Compound; Symmetry; Method; Remark; Energy of mixing from LiCl and LiF in the Fm-3m structure [meV/atom]
cubic Li4Cl3F; #221; PET-OMAD-S (machine-learned potential); doubtful: the cell and its end members may not have kept one structure; 108.6